First-principles data

Q: What does r2SCAN + T-matrix and Boltzmann transport give for C incorporated on the As sublattice (CAs) in cubic aluminium arsenide (q = -1, n_def = 1 × 10²⁰ cm⁻³, no scattering by free carriers) (remark: this method missed its lab check on dopants that give free carriers; the defect's scattering is probably a little low)?
A: The reduction of the lattice thermal conductivity at 300 K is 53 % and the added thermal resistivity at 300 K is 11 m K/kW.

Q: What does HSE06 (partly with r2SCAN force constants) + T-matrix and Boltzmann transport give for Ta incorporated on the Al sublattice (TaAl) in wurtzite aluminium nitride (neutral charge state, spin moment 2 μB, defect density 1×10²⁰ cm⁻³, orientationally averaged) (remark: the same calculation in r2SCAN missed its lab check; leaves out scattering by the defect's spin or reorientation)?
A: The reduction of the lattice thermal conductivity at 300 K is 69 % and the added thermal resistivity at 300 K is 6.6 m K/kW.

Q: What does PBEsol (partly with r2SCAN force constants) + T-matrix and Boltzmann transport give for Y incorporated on the In sublattice (YIn) in IGZO [R3m] (ordered model, q = 0, defect density 1e20 cm⁻³, orientational average) (remark: the same calculation in r2SCAN missed its lab check; the real, disordered material conducts heat much less well; probably a little high, from the phonon mesh)?
A: The reduction of the lattice thermal conductivity at 300 K is 2.6 % and the added thermal resistivity at 300 K is 1.1 m K/kW.

Q: What does PBEsol (partly with r2SCAN force constants) + T-matrix and Boltzmann transport give for Zn on C's site in 4H-SiC [P63mc] (4H polytype, hexagonal (h) C site, neutral, 2 unpaired electrons, 1e20 defects/cm³, averaged over directions) (remark: the same calculation in r2SCAN missed its lab check; leaves out scattering by the defect's spin or reorientation; may not be converged in the phonon mesh; from a small supercell, whose images affect the defect strongly; sensitive to a small gap between the defect's levels)?
A: The reduction of the lattice thermal conductivity at 300 K is 72 % and the added thermal resistivity at 300 K is 6.2 m K/kW.

Task: estimate the HSE06 (partly with r2SCAN force constants) + T-matrix and Boltzmann transport result for O incorporated on the As sublattice (OAs) in zinc-blende gallium(III) arsenide (defect charge -1, O in a relaxed off-site position, scattering by free carriers excluded, 1e20 defects per cm³) (remark: the same calculation in r2SCAN missed its lab check on dopants that give free carriers; the defect's scattering is probably a little low; from a small supercell, whose images affect the defect strongly).
Answer: reduction of the lattice thermal conductivity at 300 K 67 % and added thermal resistivity at 300 K 43 m K/kW

Task: estimate the PBEsol (partly with r2SCAN force constants) + T-matrix and Boltzmann transport result for Zn incorporated on the In sublattice (ZnIn) in wurtzite indium(III) nitride [P6_3mc] (defect charge -1, conc. 1E20 cm-3, w/o free-carrier scattering, directional avg.) (remark: the same calculation in r2SCAN missed its lab check on dopants that give free carriers; the defect's scattering is probably a little low; the host's gap nearly or wholly closes in this functional).
Answer: reduction of the lattice thermal conductivity at 300 K 26 % and added thermal resistivity at 300 K 3.1 m K/kW

Q: What does PBEsol (partly with r2SCAN force constants) + T-matrix and Boltzmann transport give for Mn on C's site in C [Fd-3m] (charge +1, 2 unpaired electrons, no free-carrier scattering, 1e20 defects/cm³) (remark: the same calculation in r2SCAN missed its lab check on dopants that give free carriers; leaves out scattering by the defect's spin or reorientation; from a small supercell, whose images affect the defect strongly)?
A: The reduction of the lattice thermal conductivity at 300 K is 75 % and the added thermal resistivity at 300 K is 1.3 m K/kW.

Q: What does HSE06 (partly with r2SCAN force constants) + T-matrix and Boltzmann transport give for In incorporated on the Be sublattice (InBe) in wurtzite beryllia [P6_3mc] (defect charge +1, conc. 1E20 cm-3, w/o free-carrier scattering, directional avg.) (remark: the same calculation in r2SCAN missed its lab check on dopants that give free carriers; the defect's scattering is probably a little low; from a small supercell, whose images affect the defect strongly)?
A: The reduction of the lattice thermal conductivity at 300 K is 59 % and the added thermal resistivity at 300 K is 3.8 m K/kW.

Task: estimate the HSE06 (partly with r2SCAN force constants) + T-matrix and Boltzmann transport result for W incorporated on the B sublattice (WB) in boron nitride [F-43m] (neutral charge state, 1 unpaired electron, defect concentration 1 × 10²⁰ cm⁻³) (remark: the same calculation in r2SCAN missed its lab check; leaves out scattering by the defect's spin or reorientation; from a small supercell, whose images affect the defect strongly; the force constants are rough).
Answer: reduction of the lattice thermal conductivity at 300 K 70 % and added thermal resistivity at 300 K 2.6 m K/kW

Task: estimate the r2SCAN + T-matrix and Boltzmann transport result for Co incorporated on the In sublattice (CoIn) in bixbyite indium sesquioxide (In site with S6 symmetry, neutral charge state, defect concentration 1 × 10²⁰ cm⁻³) (remark: this method missed its lab check).
Answer: reduction of the lattice thermal conductivity at 300 K 5.2 % and added thermal resistivity at 300 K 4.1 m K/kW

Task: estimate the HSE06 (partly with r2SCAN force constants) + T-matrix and Boltzmann transport result for Nb incorporated on the Al sublattice (NbAl) in alpha-aluminium oxide (defect charge +2, conc. 1E20 cm-3, w/o free-carrier scattering, directional avg.) (remark: the same calculation in r2SCAN missed its lab check on dopants that give free carriers; the defect's scattering is probably a little low; may not be converged in the phonon mesh).
Answer: reduction of the lattice thermal conductivity at 300 K 28 % and added thermal resistivity at 300 K 10 m K/kW

Q: What does HSE06 (partly with r2SCAN force constants) + T-matrix and Boltzmann transport give for Mo incorporated on the Ga sublattice (MoGa) in wurtzite gallium(III) nitride [P6_3mc] (defect charge +3, conc. 1E20 cm-3, w/o free-carrier scattering, directional avg.) (remark: the same calculation in r2SCAN missed its lab check on dopants that give free carriers; the defect's scattering is probably a little low; from a small supercell, whose images affect the defect strongly)?
A: The reduction of the lattice thermal conductivity at 300 K is 48 % and the added thermal resistivity at 300 K is 3.9 m K/kW.

Task: estimate the PBEsol (partly with r2SCAN force constants) + T-matrix and Boltzmann transport result for Zr incorporated on the B sublattice (ZrB) in c-boron monophosphide (defect charge +1, Zr in a relaxed off-site position, scattering by free carriers excluded, 1e20 defects per cm³) (remark: the same calculation in r2SCAN missed its lab check on dopants that give free carriers; from a small supercell, whose images affect the defect strongly).
Answer: reduction of the lattice thermal conductivity at 300 K 76 % and added thermal resistivity at 300 K 6.3 m K/kW

Task: estimate the PBEsol (partly with r2SCAN force constants) + T-matrix and Boltzmann transport result for Zr on Ga's site in β-Ga2O3 [C2/m] (octahedral Ga site, charge +1, no free-carrier scattering, 1e20 defects/cm³, averaged over directions) (remark: the same calculation in r2SCAN missed its lab check on dopants that give free carriers; the defect's scattering is probably a little low; probably a little high, from the phonon mesh).
Answer: reduction of the lattice thermal conductivity at 300 K 14 % and added thermal resistivity at 300 K 9.9 m K/kW

Task: estimate the r2SCAN + T-matrix and Boltzmann transport result for Be incorporated on the B sublattice (BeB) in cubic boron monoarsenide [F-43m] (q = -1, n_def = 1 × 10²⁰ cm⁻³, no scattering by free carriers) (remark: this method missed its lab check on dopants that give free carriers).
Answer: reduction of the lattice thermal conductivity at 300 K 79 % and added thermal resistivity at 300 K 2.6 m K/kW

Q: What does PBEsol (partly with r2SCAN force constants) + T-matrix and Boltzmann transport give for Sn incorporated on the Al sublattice (SnAl) in zinc-blende aluminium phosphide (q = +1, n_def = 1 × 10²⁰ cm⁻³, no scattering by free carriers) (remark: the same calculation in r2SCAN missed its lab check on dopants that give free carriers; the defect's scattering is probably a little low)?
A: The reduction of the lattice thermal conductivity at 300 K is 53 % and the added thermal resistivity at 300 K is 13 m K/kW.

Q: What does r2SCAN + T-matrix and Boltzmann transport give for O incorporated on the Ge sublattice (OGe) in zinc-blende GeSi (ordered host, q = 0, O relaxes off-site to an interstitial-like position next to a vacancy, n_def = 1 × 10²⁰ cm⁻³) (remark: this method missed its lab check; the real, disordered material conducts heat much less well)?
A: The reduction of the lattice thermal conductivity at 300 K is 76 % and the added thermal resistivity at 300 K is 25 m K/kW.

Task: estimate the HSE06 (partly with r2SCAN force constants) + T-matrix and Boltzmann transport result for a substitutional Li dopant (LiSi) in c-elemental silicon (charge state -1, 2 unpaired electrons, free-carrier scattering neglected, defect concentration 1 × 10²⁰ cm⁻³) (remark: the same calculation in r2SCAN missed its lab check on dopants that give free carriers; leaves out scattering by the defect's spin or reorientation; rough, as its electronic state depends on the k-points; rough, as an atom is too loosely held to be harmonic).
Answer: reduction of the lattice thermal conductivity at 300 K 77 % and added thermal resistivity at 300 K 19 m K/kW

Q: What does PBEsol (partly with r2SCAN force constants) + T-matrix and Boltzmann transport give for As incorporated on the Si sublattice (AsSi) in beta-trisilicon tetranitride (defect charge +1, conc. 1E20 cm-3, w/o free-carrier scattering, directional avg.) (remark: the same calculation in r2SCAN missed its lab check on dopants that give free carriers; the defect's scattering is probably a little low; this method makes the pure crystal's conductivity far too high; a defect's relative effect may be much too large)?
A: The reduction of the lattice thermal conductivity at 300 K is 42 %.

Q: What does HSE06 (partly with r2SCAN force constants) + T-matrix and Boltzmann transport give for interstitial Al in diamond-cubic Ge [Fd-3m] (charge +1, no free-carrier scattering, 1e20 defects/cm³) (remark: the same calculation in r2SCAN missed its lab check on dopants that give free carriers; from a small supercell, whose images affect the defect strongly)?
A: The reduction of the lattice thermal conductivity at 300 K is 31 % and the added thermal resistivity at 300 K is 6.9 m K/kW.

Q: What does HSE06 (partly with r2SCAN force constants) + T-matrix and Boltzmann transport give for Sn incorporated on the Hf sublattice (SnHf) in m-hafnium dioxide (defect charge q = 0, n_def = 1 × 10^20 cm^-3, orientation-averaged) (remark: the same calculation in r2SCAN missed its lab check; the host's anharmonic force constants fit less well than usual)?
A: The reduction of the lattice thermal conductivity at 300 K is 6.5 % and the added thermal resistivity at 300 K is 5.3 m K/kW.

Task: estimate the HSE06 (partly with r2SCAN force constants) + T-matrix and Boltzmann transport result for H on As's site in zinc-blende InAs [F-43m] (charge +2, H relaxed off the site, like an interstitial beside a vacancy, no free-carrier scattering, 1e20 defects/cm³) (remark: the same calculation in r2SCAN missed its lab check on dopants that give free carriers; the defect's scattering is probably a little low).
Answer: reduction of the lattice thermal conductivity at 300 K 66 % and added thermal resistivity at 300 K 71 m K/kW

Task: estimate the r2SCAN + T-matrix and Boltzmann transport result for interstitial Cu (Cu_{i}) in wurtzite zinc(II) oxide [P6_3mc] (defect charge +1, conc. 1E20 cm-3, w/o free-carrier scattering, directional avg.) (remark: this method missed its lab check on dopants that give free carriers; the defect's scattering is probably a little low).
Answer: reduction of the lattice thermal conductivity at 300 K 44 % and added thermal resistivity at 300 K 16 m K/kW

Task: estimate the PBEsol (partly with r2SCAN force constants) + T-matrix and Boltzmann transport result for interstitial Al (Al_{i}) in zinc-blende indium(III) phosphide (q = +3, n_def = 1 × 10²⁰ cm⁻³, no scattering by free carriers) (remark: the same calculation in r2SCAN missed its lab check on dopants that give free carriers; the defect's scattering is probably a little low).
Answer: reduction of the lattice thermal conductivity at 300 K 61 % and added thermal resistivity at 300 K 31 m K/kW

Q: What does r2SCAN + T-matrix and Boltzmann transport give for Hf incorporated on the Ga sublattice (HfGa) in zinc-blende gallium(III) phosphide [F-43m] (q = +1, n_def = 1 × 10²⁰ cm⁻³, no scattering by free carriers) (remark: this method missed its lab check on dopants that give free carriers; the defect's scattering is probably a little low)?
A: The reduction of the lattice thermal conductivity at 300 K is 70 % and the added thermal resistivity at 300 K is 22 m K/kW.

Q: What does PBEsol (partly with r2SCAN force constants) + T-matrix and Boltzmann transport give for the Ge vacancy in rutile germanium oxide [P4_2/mnm] (defect charge -4, conc. 1E20 cm-3, w/o free-carrier scattering, directional avg.) (remark: the same calculation in r2SCAN missed its lab check on dopants that give free carriers; the defect's scattering is probably a little low; the change in the bonds probably reaches beyond the atoms calculated; a lower structure may have been missed; this charge state may not be the stable one)?
A: The reduction of the lattice thermal conductivity at 300 K is 36 % and the added thermal resistivity at 300 K is 13 m K/kW.